Ga3As2Sb [P3m1], neutral Ga vacancy (site 2 of 6), 36-atom cell; PBE; mean radial displacement of the defect's first coordination shell (positive outward): -0.377 Å; maximum atomic displacement in the host lattice: 0.415 Å
Li<sub>2</sub>GaAlTe<sub>4</sub> [I-4, no. 82], Br on the Te site (Br<sub>Te</sub>), Br doping level: 25%; PBE+D3; net spin magnetisation per cell: 0.989 μB; max. atomic spin moment m<sub>s</sub>: 0.471 μB
Cs<sub>3</sub>CdPb<sub>2</sub>F<sub>9</sub> [P-3m1, no. 164]; r2SCAN; calculated E<sub>g</sub>: 4.28 eV
TiPtSe<sub>4</sub> [C2/m, no. 12]; PBE+D3(BJ) (remark: doubtful: the cell and its end members may not have kept one structure); energy relative to the composition-weighted average of PtSe<sub>2</sub> and TiSe<sub>2</sub> in their P-3m1 forms: 99.85 meV/atom
monoclinic hafnium oxide, N on the O site (N<sub>O</sub>) (3-fold site), N doping level: 12.5%; PBEsol; a-axis length: 5.131 Å; b lattice parameter: 5.171 Å; c-axis lattice parameter: 5.243 Å; doped-site bond distance d<sub>avg</sub>, averaged over the 3 nearest neighbours: 2.119 Å; change in cell volume per atom: 1.145 %
Cd<sub>2</sub>ZnSeTe<sub>2</sub> [P3m1, no. 156]; PBEsol; a-axis length: 4.393 Å; c-axis lattice parameter: 10.80 Å
W<sub>3</sub>MoTe<sub>7</sub>Se [Pm, no. 6], two-dimensional structure, thickness 1 layer; PBE+D3(BJ); ⟨d<sub>NN</sub>⟩: 2.712 Å; thickness d from the bottommost to the topmost atom: 10.73 Å; a-axis length: 3.441 Å; b lattice parameter: 6.197 Å
Hg<sub>2</sub>PBr [R3m, no. 160], (11-20) surface, film thickness 6.5 Å; LDA; ionization energy: 5.78 eV